Computed values

Task: estimate the r²SCAN+rVV10 result for the reaction Y-O + NH3 → Y-NH2 + H-O of one molecule with one Y-O bond in vitreous Y2O3 (for one 2.12 Å bond chosen for a low-energy transition state, attacked Y bonded to 5 O, leaving O bonded to 4 Y at 96°, 98° and 160° to that bond) (remark: barely checked against measurements; a learned potential made the glass; other bonds change too; probably about 0.2 eV too low, to judge by coupled cluster on molecules; the search is unsure in glasses with a metal; next to no barrier is left with zero-point energy; the attacked bond doesn't fully break).
Answer: reaction barrier measured from the molecule's most stable state beside the bond 0.10 eV

Task: estimate the r²SCAN with semicore states result for an In atom (bonded to 6 O at 2.14 to 2.30 Å) in amorphous InZnO_x (In/Zn = 1/5) (pristine structure from quench run 4) (remark: such values missed their lab check, which had only other elements; a learned potential made the glass).
Answer: nuclear quadrupole interaction constant C_Q(¹¹⁵In) -96 MHz